{"formula": "beta-Ga2O3", "sg": "C2/m", "case": "(100) surface, 11.9 Å film", "xc": "PW91", "remark": "doubtful: it includes the strain energy of another functional's geometry", "surface energy [J/m²]": 0.45}
{"formula": "sudburyite (PdSb)", "sg": "P6_3/mmc, #194", "case": "(11-20) facet, 8.1 Å film", "xc": "PET-OMat-S (machine-learned potential)", "surface energy [J/m²]": 0.61}
{"formula": "cesium manganese phosphide (CsMn2P2)", "sg": "I4/mmm, #139", "case": "(101) facet, 11.1 Å film", "xc": "DFT-LDA", "remark": "doubtful: it includes the strain energy of another functional's geometry", "surface energy [J/m²]": 1.03}
{"formula": "chalcopyrite CuInSe2(110) surface", "case": "6.1 Å film", "xc": "MS2", "remark": "doubtful: it includes the strain energy of another functional's geometry", "surface energy [J/m²]": 0.33}
{"formula": "rutile-type SiO2(001) surface", "case": "4.0 Å film", "measured": "SiO2 (amorphous): mean surface energy 0.259 J/m² (296 K, surface enthalpy, dried precipitated silica gel, heat of solution calorimetry)", "xc": "SevenNet-l3i5+D3(BJ) (machine-learned potential)", "surface energy [J/m²]": 3.18}
{"formula": "L12 Ni3Fe", "sg": "Pm-3m", "case": "(111) surface, 8.1 Å film", "xc": "r2SCAN meta-GGA", "remark": "doubtful: it includes the strain energy of another functional's geometry", "surface energy [J/m²]": 2.23}
{"formula": "HfTi2N3", "sg": "I4/mmm", "case": "(110) surface, 8.7 Å film", "xc": "AM05", "remark": "doubtful: it includes the strain energy of another functional's geometry", "surface energy [J/m²]": 1.56}
{"formula": "monoclinic GaAlO3", "sg": "C2/m", "case": "(001) surface, 22.2 Å film", "xc": "DFT (PBE)", "remark": "doubtful: it includes the strain energy of another functional's geometry", "surface energy [J/m²]": 1.33}
{"formula": "YTiSi", "sg": "P4/nmm", "case": "(100) surface, 8.1 Å film", "xc": "DFT (PBE)", "surface energy [J/m²]": 1.58}
{"formula": "half-Heusler TiFeSb(110) surface", "case": "6.2 Å film", "xc": "BLYP", "remark": "doubtful: it includes the strain energy of another functional's geometry", "surface energy [J/m²]": 1.16}
{"formula": "Ti2CoNiSi2", "sg": "Pmn21", "case": "(100) surface, 7.3 Å film", "xc": "MACE-MPA-0 (machine-learned potential)", "surface energy [J/m²]": 2.54}
{"formula": "In5PAsSb3", "sg": "R3m", "case": "(11-20) surface, 6.7 Å film", "xc": "DFT (PBEsol)", "surface energy [J/m²]": 0.48}
{"formula": "molybdenum iron boride (MoFe2B4)", "sg": "Immm, #71", "case": "(001) facet, 6.3 Å film", "xc": "CHGNet 0.3.0 (machine-learned potential)", "surface energy [J/m²]": 1.13}
{"formula": "MgHg2S2Se(11-20) surface", "sg": "P3m1, #156", "case": "8.4 Å film", "xc": "PBE+D3(BJ)", "remark": "doubtful: it includes the strain energy of another functional's geometry", "surface energy [J/m²]": 0.43}
{"formula": "gallium aluminum phosphide (GaAlP2)", "sg": "R3m, #160", "case": "(11-20) facet, 7.8 Å film", "xc": "WC", "remark": "doubtful: it includes the strain energy of another functional's geometry", "surface energy [J/m²]": 0.96}
{"formula": "B20 MnSi(001) surface", "sg": "P2_13, #198", "case": "9.0 Å film", "xc": "DFT-LDA", "remark": "doubtful: it includes the strain energy of another functional's geometry", "surface energy [J/m²]": 2.56}
{"formula": "iron germanide (Fe3Ge)", "sg": "Pm-3m, #221", "case": "(111) facet, 4.1 Å film", "xc": "DFT (PBEsol)", "surface energy [J/m²]": 1.89}
{"formula": "tantalum niobium nitride (TaNbN2)", "sg": "P-6m2, #187", "case": "(11-20) facet, 6.0 Å film", "xc": "PET-OMat-S (machine-learned potential)", "surface energy [J/m²]": 2.18}
{"formula": "L12 NbZn3(111) surface", "case": "9.1 Å film", "xc": "DFT (PBEsol)", "remark": "doubtful: it includes the strain energy of another functional's geometry", "surface energy [J/m²]": 2.07}
{"formula": "CoNi", "sg": "Pmmn", "case": "(001) surface, 8.5 Å film", "xc": "DFT (PBEsol)", "surface energy [J/m²]": 3.50}
{"formula": "titanium tin selenide (TiSnSe)", "sg": "P3m1, #156", "case": "(11-20) facet, 6.7 Å film", "xc": "DFT (PBEsol)", "surface energy [J/m²]": 0.82}
{"formula": "Th-Ag compound ThAg2", "sg": "P6/mmm, #191", "case": "(11-20) facet, 7.2 Å film", "xc": "r2SCAN meta-GGA", "surface energy [J/m²]": 1.37}
{"formula": "iridium cobalt nickel silicide (IrCoNiSi6)", "sg": "I4mm, #107", "case": "(100) facet, 7.7 Å film", "xc": "DFT (PBE)", "remark": "doubtful: it includes the strain energy of another functional's geometry", "surface energy [J/m²]": 1.44}
{"formula": "In2S2Se(100) surface", "sg": "C2, #5", "case": "4.9 Å film", "xc": "PET-OMat-S (machine-learned potential)", "surface energy [J/m²]": 0.24}